DFT-HSE06 gives La(AsF6)F2 (space group C2/c, monoclinic) a calculated minimum direct band gap of 7.51 eV. DFT-r2SCAN gives Cs4NiO2Br3 (space group P-1, triclinic) a ΔEf of -1.69 eV/atom. DFT-r2SCAN gives Fe4Co5Ge3 (space group I-4m2, tetragonal) a volume per atom of 11.5 Å^3/atom. DFT-r2SCAN gives ZrN (space group Pm-3m) (remark: the magnetic order is undecided) a magnetic moment per atom of 0.00 μB per atom.